Computed values

optB88-vdW run on Ga2SeS (P3m1), two-dimensional structure, 1-layer-thick film (remark: doubtful) finished: E_vac − E_CBM = 3.93 eV
DFT-PBEsol run on mercury zinc telluride Hg2ZnTe3, film, in (010) orientation,, ~13 Å thick ({110} of the parent cubic lattice), outermost Te replaced by S finished: E_vac − E_CBM = 4.78 eV